[RPBE ΔSCF on r²SCAN+rVV10 geometries] bare W(110) surface, surface W atom (bonded to 10 W, and to Ge of the adsorbate; 0.1 Å above the adsorbate-free surface's top heavy atom) beside reacted GeH4 (split into GeH (on W) and 3 × H (on W)), coverage 0.88 per nm² (remark: its lab check passed, but had no case like this; other products may be lower): Fermi-referenced W 4f7/2 XPS binding energy calibrated to a single measured peak = 31.22 eV, ΔEB(W 4f7/2) relative to the substrate line = -0.17 eV